Computed values

| Formula | System | Theory | Remark | out-of-plane IR intensity per cell [km/mol] |
|---|---|---|---|---|
| α-cristobalite SiO2(101) with 4.9 single silanols per nm² | band of the antisymmetric Si-O stretch of O bonded to two Si (one mode per cell) at the reacting site before the step O-SiMe3* + [AlMe2(OiPr)]2 → O-Al2Me3(OiPr)2* + SiMe4 (earlier: SiMe3(NMe2) binds at O-H and loses NMe2 as HNMe2), 1.6 nm² cell | rev-vdW-DF2 | not checked against measurements | 340 |
| β-Si₃N₄(10-10) with surface densities of 4.5 nm⁻² for NH₂ and 4.5 nm⁻² for NH | band of the Si-N stretch of NH bonded to Hf and Si (one mode per cell) at the reacting site after the step N-H* + Hf(NMe2)4 → N-Hf(NMe2)3* + HNMe2, 1.3 nm² cell | rev-vdW-DF2 | not checked against measurements; the product may have lower forms | 120 |
| amorphous InGaZnO₄ with 6.9 OH/nm² | band of the bend of OH bonded to Ga and In (the lower in wavenumber of 2 such; one mode per cell) at the reacting site after the step O-H* + Si(OEt)4 → O-Si(OEt)3* + EtOH, 1.2 nm² cell | r2SCAN+rVV10 | not checked against measurements; one small patch, and a learned potential made the glass; the product may have lower forms; less sure, as it couples to atoms that were held | 16 |
| Si(110) covered with hydrogen except at the reacting site | band of the scissor of GeH2 bonded to Ge and Si (one mode per cell) at the reacting site after the step Ge2H6(g) → Ge2H5* + H* (at two bonded surface atoms (bare Si and bare Si)), 1.3 nm² cell | PBEsol | not checked against measurements; the product may have lower forms | 5.5 |